1. boric acid (H3BO3) [P-1, triclinic]: the Bethe-Salpeter equation for an X-ray absorption spectrum (on r²SCAN's bands) cross-section at the first peak of the B K edge by the Bethe-Salpeter equation 10.41 Mb
2. K2(BF4)(HF2) [R3m]: the Bethe-Salpeter equation for an X-ray absorption spectrum (on r²SCAN's bands) cross-section at the first peak of the B K edge by the Bethe-Salpeter equation 21.966 Mb